HfTiSnS6 (R-3), +2.25% uniaxial strain along [11-20]
functional: HSE06+D3
calculated E_gap: 1.01 eV

vanadium tin platinum sulfide (VSn2PtS8) (P-3m1), in the unit cell of VSn2PtSe8
functional: rev-vdW-DF2
average DOS within approximately ±0.4 eV of the Fermi level: 0.349 states/eV per atom
degree of spin polarisation around E_F: 66.47 %
max. atomic spin moment m_s: 1.380 Bohr magnetons

titanium tantalum vanadium germanide (Ti2TaVGe2) (Immm)
functional: GGA-PBEsol
volume: 15.5 Å^3/atom

Al6PAs2Sb3 (P1), in the unit cell of Ga6PAs2Sb3
functional: GW (G0W0@r2SCAN)
calculated E_gap: 1.48 eV